Computed values

CaMg₄Rh (Pmma), neutral missing Ca atom (v(Ca)), 48-site supercell / HSEsol / average DOS within approximately ±0.4 eV of the Fermi level 0.442 states/eV per atom
ScPd₇P₂ (I4/mmm) / r2SCAN / average DOS within approximately ±0.4 eV of the Fermi level 0.357 states/eV per atom
PtNi₂Al₃ (P3̄m1) / HISS / average DOS within approximately ±0.4 eV of the Fermi level 0.277 states/eV per atom
MgPt₇ (Fm3̄m), Pd incorporated on the Pt sublattice (Pd(Pt)) (next to 12 Pt), 1/28 substitution / LDA / average DOS within approximately ±0.4 eV of the Fermi level 1.037 states/eV per atom
Sc6TeSe (Amm2) / HISS+SOC / average DOS within approximately ±0.4 eV of the Fermi level 0.699 states/eV per atom / ΔE_mix vs. Cmcm Sc₃Se and Cmcm Sc₃Te 7.805 meV atom⁻¹
PtAu₃ (C2/m), neutral missing Pt atom (v(Pt)), 32-site supercell / r2SCAN / average DOS within approximately ±0.4 eV of the Fermi level 0.287 states/eV per atom
Ta2SnSe4 (Cm) / r2SCAN / average DOS within approximately ±0.4 eV of the Fermi level 0.364 states/eV per atom
ordered PtGe₀.₅Sn₀.₅ (Pmmn) / r2SCAN / average DOS within approximately ±0.4 eV of the Fermi level 0.367 states/eV per atom
WNi₇ (P6̄m2) / HSE06 / average DOS within approximately ±0.4 eV of the Fermi level 0.561 states/eV per atom
Ba₈IrO₂ (P1̄) / vdW-DF / average DOS within approximately ±0.4 eV of the Fermi level 0.589 states/eV per atom
SrPt3 (R-3m) / HSE06 / average DOS within approximately ±0.4 eV of the Fermi level 0.447 states/eV per atom
Sr₄CaB₃PN₅ (Pm), middle impurity pair / BEEF-vdW / average DOS within approximately ±0.4 eV of the Fermi level 0.046 states/eV per atom
Ti₂PdPt (C2/m) / PBEsol / average DOS within approximately ±0.4 eV of the Fermi level 1.080 states/eV per atom / ΔE_mix vs. Pmma TiPt and Pmma TiPd -10.50 meV atom⁻¹
TaMoIr₂Co₄ (Amm2), neutral missing Ta atom (v(Ta)), 32-site supercell / PBEsol (remark: doubtful) / average DOS within approximately ±0.4 eV of the Fermi level 0.991 states/eV per atom / maximum local spin moment 1.089 μB
YbNi₂B₂C (ytterbium nickel borocarbide) (I4/mmm) / r²SCAN+SOC / average DOS within approximately ±0.4 eV of the Fermi level 1.572 states/eV per atom
Mg3Ag2Ga9 (C2/m), Pb substituting for Ag, 1 in 4 / HSE06 / average DOS within approximately ±0.4 eV of the Fermi level 0.299 states/eV per atom
Ti3WMo2B4 (Amm2), neutral Mo-on-Ti antisite (10-fold site), 30-atom cell / r²SCAN+SOC / average DOS within approximately ±0.4 eV of the Fermi level 0.304 states/eV per atom
A15 V₃Ge (Pm3̄n), Cd incorporated on the Ge sublattice (Cd(Ge)), 1/8 substitution / r2SCAN / average DOS within approximately ±0.4 eV of the Fermi level 1.132 states/eV per atom
InBiS₂ (R3̄m) / PBEsol / average DOS within approximately ±0.4 eV of the Fermi level 0.156 states/eV per atom
Y3Ag2Al7 (R-3m) / MS-PBEl / average DOS within approximately ±0.4 eV of the Fermi level 0.351 states/eV per atom
Ti₃VO₆ (Pm), Zr incorporated on the Ti sublattice (Zr(Ti)) (site 2 of 3), 1/9 substitution / PBEsol / average DOS within approximately ±0.4 eV of the Fermi level 0.476 states/eV per atom / near-E_F spin polarization -0.85 % / total magnetic moment per cell 2.6 μB / maximum local spin moment 1.333 μB
HfRh₂Ga (I4/mmm) / LDA / average DOS within approximately ±0.4 eV of the Fermi level 0.303 states/eV per atom
Ti2V3Fe (R-3m), neutral Fe-on-V antisite, 24-atom cell / HSE06 / average DOS within approximately ±0.4 eV of the Fermi level 0.504 states/eV per atom
Hf₂FeIn (P4/mmm) / MS-PBEl / average DOS within approximately ±0.4 eV of the Fermi level 0.715 states/eV per atom
Ti3VMn4 (P4/mmm), neutral V-on-Ti antisite (site 1 of 2), 32-atom cell / r2SCAN (remark: doubtful: the average over energy may be far from the value at the Fermi level itself, and can even change the other way) / average DOS within approximately ±0.4 eV of the Fermi level 0.940 states/eV per atom
NbFe₂ (Fd3̄m) / rVV10 / average DOS within approximately ±0.4 eV of the Fermi level 1.325 states/eV per atom / near-E_F spin polarization -3.04 % / maximum local spin moment 0.930 μB
η-TiNi₃ (P6₃/mmc) / LDA / average DOS within approximately ±0.4 eV of the Fermi level 0.307 states/eV per atom
Sc₈P₃S₄O (R3̄m), C incorporated on the P sublattice (C(P)), 1/6 substitution / rev-vdW-DF2 / average DOS within approximately ±0.4 eV of the Fermi level 0.381 states/eV per atom
Nb₂WAlC₂ (P6₃mc), neutral antisite Al on the W sublattice (Al(W)), 48-site supercell / r²SCAN+SOC / average DOS within approximately ±0.4 eV of the Fermi level 0.345 states/eV per atom
WPd9Zn2 (P4/mmm) / HSE06 / average DOS within approximately ±0.4 eV of the Fermi level 0.404 states/eV per atom
SrAg5 (F-43m), neutral O interstitial, 24-atom cell / PBEsol / average DOS within approximately ±0.4 eV of the Fermi level 0.351 states/eV per atom
Y₄Ga₂O (I4/mmm) / r2SCAN / average DOS within approximately ±0.4 eV of the Fermi level 0.463 states/eV per atom